Q: What does r²SCAN give for trigonal K₆OSe₂ in #164?
A: The hole effective mass mh* harmonically averaged over directions is 1.652 m₀ and the median optical transition energy is 6.094 eV.